[hybrid DFT (HSE06)] orthorhombic CaPtH4(001) (Immm, #71), 10.2 Å film: distance between the top and bottom atomic planes of the slab = 9.342 angstrom, minimum interatomic distance = 1.633 angstrom